According to TASK on r2SCAN geometries, heavily doped CdTe (F-43m) with 1.56% substitution of Te by I ([I] = 2.3×10²⁰ cm⁻³) (periodic array of neutral dopants, at the undoped r2SCAN+rVV10 lattice, no spin-orbit coupling) (remark: the same calculation in HSE06 missed its lab check) has a rigid-band blue shift of the absorption edge of the undoped host at the same electron density of 0.731 eV, an optical effective mass of the undoped host in the rigid-band approximation at the same electron concentration of 0.298 m_e and an unscreened free-carrier plasma energy from rigid filling of the undoped host's conduction bands to the same electron concentration of 1.02 eV.

At the r2SCAN meta-GGA level, Ir migration by the vacancy mechanism in CoSi2 (Fm-3m) (starting from Ir on Si's site and a vacancy of Si, whose lowest pair has Ir moved to Co's site) (remark: not checked against measurements; the host rearranges differently round the pair and the lone vacancy) shows a solute–vacancy binding enthalpy at 0 K (positive when the pair is bound) of 0.52 eV.

According to HSE06 hybrid DFT, a defect pair of a C-on-Si antisite defect and a Ti dopant on a Si site in 4H-SiC (4H polytype, charge -1, spin 1/2, on the quasi-cubic site of Si and the quasi-cubic site of Si, about C1 symmetry, nucleus: Ti with 4 C at 2.05 to 2.10 Å, part of the defect and with the most spin) has a Voronoi spin population of the atom of 0.784 electrons, a s-orbital spin population in the atom's PAW sphere of 0.008 electrons, a site-projected net spin of p character (PAW sphere) of 0.006 electrons and a d contribution to the site's PAW-sphere spin magnetisation of 0.718 electrons.

According to RPBE//rev-vdW-DF2, the dissociation of adsorbed CHC into adsorbed C2 and H on the Al/Ru-terminated RuAl(110) surface has a barrier height from the adsorbed reactant to the transition state of 1.21 eV.

At the r2SCAN with HSE06 band edges level, a Ru dopant on an In site in Al3InAs4 (P-43m) (an ordered alloy) (remark: a charge may not be stable) shows a minimum stable charge q_min of -2 e.

According to r2SCAN with half a core hole, an O atom (neighbours Zn at 2.12 Å (which has 4 O), In at 2.15 Å (5 O), In at 2.15 Å (6 O), In at 2.18 Å (5 O)) in non-crystalline In–Ga–Zn oxide with [In]:[Ga]:[Zn] = 10:1:1 (defect-free, quenched sample 7, 1 eV broadening, energy scale calibrated to ZnO's measured peak) (remark: not checked against measurements; a learned potential made the glass) has a X-ray absorption cross-section σ at O K-edge peak 1 of 3 of 1.15 Mb, a peak absorption cross section at the oxygen K edge (2nd peak out of 3) of 1.03 Mb and an O K-edge absorption cross section at the 3rd of 3 peaks of 0.50 Mb.

At the LAK on r2SCAN geometries level, an O atom (bonded to 4 Zn; 3.06 Å from the defect) at interstitial H (charge -1; as H on metal; nearest metals Zn at 1.7 Å, Zn at 1.7 Å, Zn at 2.6 Å, In at 2.6 Å and In at 3.3 Å) in amorphous InZnO_x (In/Zn = 1/5) (remark: such values missed their lab check; a learned potential made the glass; usually not the lowest form at this charge) shows an oxygen-17 quadrupolar coupling C_Q of -2.46 MHz.

According to transition-state theory with Eckart tunneling on r2SCAN-D4//ωB97X-D3(BJ), the gas-phase ligand exchange SiH2I2 + Al(CH3)2Cl → SiHClI2 + AlH(CH3)2 (remark: not checked against measurements) has a log10(k_∞/cm³ molecule⁻¹ s⁻¹) at 100 °C of -25.3, a log10(k_∞/cm³ molecule⁻¹ s⁻¹) at 200 °C of -23.2, a log10(k_∞/cm³ molecule⁻¹ s⁻¹) at 300 °C of -21.8 and a log10(k_∞/cm³ molecule⁻¹ s⁻¹) at 400 °C of -20.7.

At the LDA on r2SCAN+rVV10 geometries level, the W/o-ZrO2/W stack in short circuit ((001)-oriented Pca2_1 film, (110)-oriented metal) (8 cation planes thick, bcc W strained to fit the film, abrupt single-domain model, polarization counted from cubic fluorite, with 1/2 O removed and 1/2 F added for each outermost cation at its top interface, polarized toward the top interface) (remark: not checked against measurements; includes any change in the interface's reconstruction) shows an energy change from the stoichiometric interface (relative to O2 and F2 at 0 K, uncorrected) of 0.39 eV per O replaced.

At the r2SCAN+rVV10 level, a 4-atom Mn cluster on clean TiSi2(001) in the C54 structure (remark: the thin slab distorts; the surface is metastable, as it has a lower form; this method missed its lab check; reactions weren't searched for, so a lower one may exist) shows an energy of the surface-bond-breaking configuration relative to the lowest-energy intact configuration of -2.49 eV.

At the r2SCAN meta-GGA level, an O atom (bonded to 1 In and 3 Zn; 2.49 Å from the defect) at an O vacancy with one H 3.0 Å away (charge -1; as H on metal; the missing O was bonded to 1 In and 3 Zn; the metals nearest to the vacant site are Zn at 1.4 Å, Zn at 1.5 Å, In at 2.1 Å, Zn at 2.5 Å and Zn at 3.2 Å) in amorphous InZnO_x (In/Zn = 1/3) (remark: such values missed their lab check; a learned potential made the glass; it may ionize in a larger cell; metals trap two of the electrons, and in HSE06 such forms are almost never as stable as charge +1; the sign means little, as η is near 1) shows an oxygen-17 quadrupolar coupling C_Q of 1.29 MHz and an electric field gradient asymmetry parameter of 0.91.

According to RPBE at r2SCAN's lattice, a defect pair of a H interstitial and a H interstitial in alpha-SnO (P4/nmm) (charge +2, C1 symmetry) (remark: the structure may be metastable in r2SCAN) has a length of the shortest H–O bond at the defect center of 0.987 Å and a defect bond length d_H-O (2nd shortest) of 0.992 Å.

At the rev-vdW-DF2 level, the reaction AlHBr2* → AlHBr* + Br* on Al-terminated D023-ZrAl3(110) (remark: this method puts whole depositions too far uphill) shows a Δ_rE for separately adsorbed species of 0.13 eV.

At the transition-state theory on RPBE with PBEsol's prefactor level, a lone Zr adatom at a step of V(110) whose edge runs along a close-packed row (remark: the same calculation in r2SCAN+rVV10 missed its lab check on barriers; the saddle is unconfirmed) shows a step-edge diffusion hop rate per path along the lower side of the step at 25 °C of 2.6e+08 s⁻¹, a step-edge diffusion hop rate per path along the lower side of the step at 100 °C of 1.6e+09 s⁻¹, a step-edge diffusion hop rate per path along the lower side of the step at 250 °C of 1.2e+10 s⁻¹ and a step-edge diffusion hop rate per path along the lower side of the step at 400 °C of 3.9e+10 s⁻¹.

According to r2SCAN+rVV10, atomic N adsorbed on AlN(0001), with OH on three in four of the top Al atoms and H2O on the rest (coverage 1.00 per nm²) (remark: the slab has an unscreened polarization field; the surface is metastable, as it has a lower form; at best metastable, as a reacted form is lower in r2SCAN+rVV10) has a surface distortion energy of 0.00 eV, an adsorbate-surface interaction energy E_int at the adsorbed geometry of -0.08 eV, a nonlocal dispersion component of E_ads of -0.05 eV and a change in vibrational zero-point energy (ZPE) due to adsorption of 0.01 eV.

According to RPBE//rev-vdW-DF2, the reaction AlH2(N(CH3)2)* → AlH(N(CH3)2)* + H* on Al/Cu-terminated θ-CuAl2(101) (remark: this method puts whole depositions too far uphill) has a Δ_rE for separately adsorbed species of -0.06 eV.

According to TASK, the arsenic vacancy near the interface between HfO2 and In-terminated InAs(001) (5.0 Å into the InAs from interface 1, the upper cation-terminated (001) face of InAs against HfO2, at a site bonded to 4 In) (remark: one site in one model; one charge is only metastable; the defect moves or rebonds away from this site; not converged with the cell's size; the same calculation in HSE06 missed its lab check) has an ε(-1/-3) − E_VBM, InAs of 1.11 eV and an ε(-2/-3) − E_VBM, InAs of 1.01 eV.

According to r2SCAN+rVV10 on rescaled PBEsol geometries, the open step along [11-2] on the (111) surface of Pt (Fm-3m) (unreconstructed, one layer high, from the vicinal (132) surface with terraces 5.5 Å wide) (remark: this method missed its lab check) has a step formation energy E_step per unit cell along the step of 869 meV and a step formation energy β per unit length of 180.3 meV/Å.

At the HISS level, Ca on Ga's site next to a vacancy of Ga in beta-Ga2O3 (C2/m) (on the Ga site with 4 O neighbours at a mean 1.84 Å and the Ga site with 6 O neighbours at a mean 2.00 Å, net spin 0 μB at charge -2 and 1 μB at charge -3, in a metastable form at charge -2) (remark: one charge is never the lowest (negative U); may be a broken-symmetry spin state; the pair isn't bound at some charges; an unsure charge correction; such values missed their lab check) shows a Franck–Condon energy E_FC in final charge state -2, from the ground-state geometry of initial charge state -3 of 1.42 eV, a HR factor, q = -2, starting at the q = -3 geometry of 35, an effective mode energy in charge state -2, one-dimensional -2/-3 configuration coordinate of 37 meV, a Franck–Condon energy E_FC in final charge state -3, from the ground-state geometry of initial charge state -2 of 1.53 eV, a HR factor, q = -3, starting at the q = -2 geometry of 34 and an effective mode energy in charge state -3, one-dimensional -2/-3 configuration coordinate of 41 meV.

At the PBEsol ΔSCF on r2SCAN+rVV10 geometries level, a Cl atom (bonded to Si, and to Zr of the surface; accepting an H bond from O) of intact adsorbed Si(nPr)Cl3 on surface-hydroxylated m-ZrO2(-111) (4.5 OH_br/nm²) (coverage 0.75 per nm²) (remark: not checked against measurements; partly dissociated, with a bond stretched by over 18%; at best metastable, as a reacted form is lower; a bond of the surface opens) shows a Cl 2p3/2 binding energy shift referenced to Cl bonded to Si in gaseous Si(nPr)Cl3 of -2.48 eV.

At the TASK level, an O vacancy with added H and F near the interface of amorphous HfO2 on amorphous SiO2 (0.3 Å into the amorphous HfO2 from interface 1) (remark: one site in one model; the same calculation in HSE06 missed its lab check) shows a (+2/0) charge transition level above the VBM of amorphous HfO2 of 2.45 eV.

According to RPBE on r2SCAN geometries, Ge on Ta's site in amorphous Ru37Ta37N26 (mean over sites) (remark: not checked against measurements; a learned potential made the glass; only 1 site gave a value; sites were chosen for an easy hop of the host's atom) has a vacancy-mediated migration barrier into an adjacent Ta vacancy of 0.56 eV.

According to PBEsol ΔSCF on r2SCAN+rVV10 geometries, a C atom (in C6H14N; bonded to H, N and 2 C; one of 2 alike) of the adsorbed product of the step SiH3* → SiH2* + H* (earlier: SiH3(NiPr2) dissociates at its bond to NiPr2) on pristine wurtzite ZnO(10-10) (coverage 0.75 per nm²) (remark: not checked against measurements; the product may have lower forms) has a core-level C 1s binding-energy shift (relative to C bonded to H, N and 2 C in gaseous SiH3(NiPr2)) of -1.30 eV.

According to ωB97M-V/SMD//B3LYP-D4 with 12 explicit outer waters, the formation of neutral [Ag(C2H7NO)(OH)] and H⁺ from the [Ag(C2H7NO)(H2O)]⁺ cation in water (ligand, in any protonation state: ethanolamine) (remark: this method missed its lab check; the method's mean absolute error on like measurements is 1.6 log units) has a dissociation constant (pKa, 25 °C) of 11.8 and a standard reaction free energy ΔG° at 25 °C of 67.6 kJ mol⁻¹.

According to r2SCAN meta-GGA, a freestanding nanowire (growth direction [111], diameter 0.87 nm) of OsSi (Pm-3m) (24 atoms per repeat, as Os12Si12) (remark: another spin state competes) has a density of states at the Fermi level of 0.881 states/(eV atom).

At the r2SCAN meta-GGA level, an In atom (bonded to 6 O; 3.93 Å from the defect) at an O vacancy (charge 0; the missing O was bonded to 2 In and 1 Zn; nearest metals In at 2.0 Å, Zn at 2.3 Å, In at 2.6 Å, Zn at 2.6 Å and In at 3.0 Å) in non-crystalline In–Ga–Zn oxide with [In]:[Ga]:[Zn] = 2:1:3 (remark: such values missed their lab check, which had only other elements; a learned potential made the glass; it may ionize in a larger cell) shows a ¹¹⁵In nuclear quadrupole coupling constant (C_Q) of 218 MHz and an electric field gradient asymmetry parameter of 0.10.

According to ωB97X-D3(BJ), the activated complex in the gas-phase protolytic reaction between W(OH)3Cl2 and H2O that yields W(OH)4Cl and HCl (doublet path) (remark: a structure keeps a stray imaginary mode) has a magnitude of the imaginary vibrational frequency of 711 cm^-1, a total Hirshfeld charge of the reactant 1 fragment of -0.06 e and an integrated spin density on the atoms of reactant 1 of 0.96.

At the r2SCAN meta-GGA level, Be migration by the vacancy mechanism in TiN (Fm-3m) (on N's site, paired with a vacancy of N) shows a QTAIM (Bader) net atomic charge of Be at the saddle point of -0.26 e, a μ(Be) at the transition state of 0 Bohr magnetons, a V_rel (saddle point) of 9.4 Å3 and a closest Be-N contact in the saddle-point configuration of 1.66 Å.

At the rev-vdW-DF2 level, the band of the in-plane vibration of H bonded to three Rh (the higher in wavenumber of 2 such; one mode per cell) at the reacting site before the step F* + H* → HF (earlier: HF dissociates at a bond to H) on bare Rh(111) surface (1.0 nm² cell) (remark: not checked against measurements) shows an integrated IR absorption intensity per cell, polarised along the surface normal of 0.0 km/mol.

At the TASK level, a Si vacancy near the SiO2/4H-SiC(11-20) interface (3.8 Å into the 4H-SiC from interface 1, at a site bonded to 4 C) (remark: one site in one model; a metastable level in HSE06; the defect moves or rebonds away from this site; the same calculation in HSE06 missed its lab check) shows a defect level (+1/-1) above E_V of 4H-SiC of 1.38 eV.

According to PBEsol ΔSCF on r2SCAN+rVV10 geometries, a C atom (in a molecule with no bond to the surface; bonded to 2 H, C and Si) of intact adsorbed Si(nPr)(OMe)3 on β-Si3N4(0001) surface with 6.0 NH2 and 6.0 NH groups per nm² (coverage 0.67 per nm²) (remark: not checked against measurements) has a core-level C 1s binding-energy shift (relative to C bonded to 2 H, C and Si in gaseous Si(nPr)(OMe)3) of -0.84 eV.

At the r2SCAN meta-GGA level, an H atom (neighbours Ga at 1.60 Å (which has 4 O); nearest O at 2.34 and 2.55 Å) at interstitial H (charge -1; as H on metal; nearest metals Ga at 1.6 Å, Ga at 2.9 Å, In at 2.9 Å, In at 3.0 Å and Ga at 3.2 Å) in amorphous InGaO_x (In/Ga = 3/1) (remark: such values missed their lab check, which had only other elements; a learned potential made the glass; usually not the lowest form at this charge) shows a NQCC C_Q for ²H of 0.059 MHz and an electric field gradient asymmetry parameter of 0.07.